HSE06 hybrid DFT gives tetragonal V₃Cr₂Al (space group P4/mmm) a computed band gap of 0.00 eV. AM05 gives B2 TiRu (space group Pm3̄m) (+1.5% strain applied along the [111] axis) a computed band gap of 0.00 eV. Experiment gives unstrained TiRu (B2, Pm-3m) a band gap of 0 eV (a metal, no gap). MGGAC predicts that tetragonal CHN (space group I4mm) (at 2 gigapascals) has a computed band gap of 7.33 eV. HSE06+D3 predicts that orthorhombic GaSCl (space group Amm2) has a computed band gap of 3.89 eV. HSE12s gives ZrSnSe4 (space group Imm2) a computed band gap of 0.85 eV. HSE06 hybrid DFT gives CdMg7S6Se2 (space group P3m1) a computed band gap of 3.43 eV. HSE06 hybrid DFT gives rhombohedral Ge₃Ga₂Te₆ (space group R3̄m) a computed band gap of 0.00 eV. HSE06 hybrid DFT gives hexagonal BaAl₂Ga₂O₇ (space group P6₃/m) (at 3 gigapascals) a computed band gap of 5.93 eV. TASK predicts that monoclinic Al₂SSe₂ (space group Cc) (+0.5% strain applied along the [001] axis) has a computed band gap of 4.43 eV. HSE03 predicts that PdCuGa2 (space group P4/mmm) has a computed band gap of 0.00 eV. DFT (PBEsol) gives orthorhombic CoNi₄Au₃ (space group Cmmm) a computed band gap of 0.00 eV. HSE06 hybrid DFT gives triclinic Mg₄ZnSSe₄ (space group P1) (-2% strain applied along the [001] axis) a computed band gap of 3.45 eV.